Computed values

Task: estimate the BLYP result for antimony incorporated on the tin sublattice (Sb_Sn) in a sheet of tin monoselenide (1 in 18) (remark: doubtful).
Answer: net spin moment of the cell 0.990 μB and largest spin moment on one atom 0.296 μB

Q: What does PBEsol give for a neutral missing manganese atom (V_Mn) in Ba2UMnO6 (Fm-3m, No. 225) (40-atom cell)?
A: The net spin moment of the cell is 13 μB and the largest spin moment on one atom is 3.079 μB.

Q: What does r2SCAN give for a neutral missing gallium atom (V_Ga) (next to 4 As) in In3Ga4P4As3 (R3m, No. 160) (42-atom cell) (remark: doubtful: the moment doesn't fit the electron count, so bands are partly filled on this k-mesh)?
A: The net spin moment of the cell is 0.556 μB and the largest spin moment on one atom is 0.052 μB.

Q: What does r2SCAN give for a neutral missing hydrogen atom (V_H) in HInO2 (P213, No. 198) (64-atom cell)?
A: The net spin moment of the cell is 1 μB and the largest spin moment on one atom is 0.552 μB.

Task: estimate the r2SCAN+D3(BJ) result for carbon incorporated on the oxygen sublattice (C_O) (site 8 of 8) in silica (C2/m, No. 12) (1 in 24).
Answer: net spin moment of the cell 2 μB and largest spin moment on one atom 1.029 μB

Task: estimate the PBEsol result for a neutral tellurium-on-antimony antisite defect (Te_Sb) (site 3 of 3) in a sheet of ScSbSe2Te (30-atom cell) (remark: doubtful).
Answer: net spin moment of the cell 0.330 μB and largest spin moment on one atom 0.083 μB

Task: estimate the PBEsol result for silver incorporated on the calcium sublattice (Ag_Ca) (4-fold site) in Ca2LaTaO6 (Pc, No. 7) (1 in 8).
Answer: net spin moment of the cell 1 μB and largest spin moment on one atom 0.366 μB

Q: What does HSE06 give for niobium incorporated on the hafnium sublattice (Nb_Hf) (site 1 of 2) in Hf2WTiO8 (Pm, No. 6) (1 in 4) (remark: doubtful: the cells may be in different spin or electronic states, so their differences needn't come from the stated change)?
A: The net spin moment of the cell is 3 μB.

Task: estimate the r2SCAN result for a neutral missing antimony atom (V_Sb) in RbSbO2 (C2/c, No. 15) (32-atom cell).
Answer: net spin moment of the cell 1 μB and largest spin moment on one atom 0.201 μB

Q: What does r2SCAN+rVV10 give for a neutral missing selenium atom (V_Se) (site 2 of 2) in MoSeTe (P-3m1, No. 164) (36-atom cell) (remark: doubtful)?
A: The net spin moment of the cell is 0.124 μB and the largest spin moment on one atom is 0.027 μB.

Task: estimate the LDA result for Ag substituting for W in scheelite-type BaWO4 (I41/a) (1 in 4).
Answer: net spin moment of the cell 2.999 μB and largest spin moment on one atom 0.533 μB

Q: What does PBEsol give for nitrogen incorporated on the oxygen sublattice (N_O) (site 4 of 4) in Dion–Jacobson layered perovskite CsBiNb2O7 (1 in 28)?
A: The net spin moment of the cell is 1 μB and the largest spin moment on one atom is 0.397 μB.

Task: estimate the HSE06 result for Br substituting for O (site 1 of 3) in Ba2YFe3O8 (P4/mmm) (12.5% Br) (remark: not the ground state).
Answer: net spin moment of the cell 14 μB and largest spin moment on one atom 3.969 μB

Task: estimate the HSE06 result for bismuth incorporated on the strontium sublattice (Bi_Sr) in SrCa3O4 (Pm-3m, No. 221) (1 in 4) (remark: doubtful).
Answer: net spin moment of the cell 0.250 μB and largest spin moment on one atom 0.056 μB

Q: What does SCAN0 give for a neutral In vacancy (site 5 of 6) in In6AlP4As3 (Cm) (42-atom cell) (remark: doubtful)?
A: The net spin moment of the cell is 0.500 μB and the largest spin moment on one atom is 0.363 μB.

Q: What does DD-PBE0 give for Br substituting for S in KLiS (P63/mmc) (1 in 8) (remark: doubtful)?
A: The net spin moment of the cell is 0.500 μB and the largest spin moment on one atom is 0.006 μB.

Task: estimate the TASK result for beryllium incorporated on the bismuth sublattice (Be_Bi) in bismuth oxyselenide (I4/mmm, No. 139) (1 in 10) (remark: doubtful).
Answer: net spin moment of the cell 0.112 μB and largest spin moment on one atom 0.027 μB

Q: What does r2SCAN give for a neutral missing tellurium atom (V_Te) in a sheet of Cu2TeCl6 (36-atom cell)?
A: The net spin moment of the cell is 4 μB and the largest spin moment on one atom is 0.415 μB.

Q: What does rev-vdW-DF2 give for a neutral missing carbon atom (V_C) (2-fold site) in lead squarate (I41/amd, No. 141) (36-atom cell)?
A: The net spin moment of the cell is 2 μB and the largest spin moment on one atom is 0.756 μB.

Q: What does optB88-vdW+SOC give for phosphorus incorporated on the sulfur sublattice (P_S) (site 4 of 4) in ZrSn3S8 (P-3m1, No. 164) (1 in 24)?
A: The net spin moment of the cell is 1 μB, the largest spin moment on one atom is 0.263 μB and the largest orbital moment on one atom, in size is 0.001 μB.

Q: What does r2SCAN give for barium incorporated on the yttrium sublattice (Ba_Y) in yttrium scandate (Imma, No. 74) (12.5% Ba)?
A: The net spin moment of the cell is 1 μB and the largest spin moment on one atom is 0.651 μB.

Q: What does PBEsol give for a neutral missing antimony atom (V_Sb) (8-fold site) in RbMg4Sb3 (P4/mmm, No. 123) (32-atom cell)?
A: The net spin moment of the cell is 0.906 μB and the largest spin moment on one atom is 0.012 μB.

Q: What does PBEsol give for tungsten incorporated on the hafnium sublattice (W_Hf) in tetragonal hafnia (6.25% W)?
A: The net spin moment of the cell is 2 μB and the largest spin moment on one atom is 1.069 μB.

Q: What does MVS give for platinum incorporated on the vanadium sublattice (Pt_V) in scheelite-type yttrium orthovanadate (1 in 4)?
A: The net spin moment of the cell is 0.991 μB and the largest spin moment on one atom is 0.392 μB.

Task: estimate the r2SCAN+D3(BJ) result for a neutral missing hafnium atom (V_Hf) (site 1 of 2) in CuInHf2O6 (R3, No. 146) (40-atom cell) (remark: doubtful).
Answer: net spin moment of the cell 4 μB and largest spin moment on one atom 0.851 μB

Task: estimate the r2SCAN result for a neutral missing sulfur atom (Va_S) in CsVS2O8 (P-3, No. 147) (36-atom cell) (remark: doubtful: the moment doesn't fit the electron count, so bands are partly filled on this k-mesh).
Answer: net spin moment of the cell 2.748 μB and largest spin moment on one atom 1.323 μB

Task: estimate the HSE06 result for a neutral selenium-on-bismuth antisite defect (Se_Bi) (site 1 of 2) in Pb7Bi4Se13 (P-1, No. 2) (48-atom cell) (remark: doubtful).
Answer: net spin moment of the cell 0.000 μB and largest spin moment on one atom 0.000 μB

Q: What does PBEsol give for Re substituting for Si in Mg2SiO4 (Cmc21) (1 in 6)?
A: The net spin moment of the cell is 3 μB and the largest spin moment on one atom is 1.541 μB.

Q: What does r2SCAN+D3(BJ)-ATM give for a neutral native sulfur interstitial (S_i) in mercury indium sulfide (I41/amd, No. 141) (28-atom cell)?
A: The net spin moment of the cell is 0.000 μB and the largest spin moment on one atom is 0.000 μB.

Task: estimate the PBEsol result for Si substituting for As in Al6N5As (R3) (1 in 4).
Answer: net spin moment of the cell 1 μB and largest spin moment on one atom 0.213 μB

Task: estimate the PBEsol result for tantalum incorporated on the scandium sublattice (Ta_Sc) in delafossite ScCuO2 (R-3m, No. 166) (1 in 7) (remark: doubtful).
Answer: net spin moment of the cell 0.443 μB and largest spin moment on one atom 0.272 μB

Q: What does PBEsol give for a neutral fluorine interstitial defect (F_i) in W6PCl17 (Imm2, No. 44) (24-atom cell) (remark: doubtful)?
A: The net spin moment of the cell is 0.000 μB and the largest spin moment on one atom is 0.000 μB.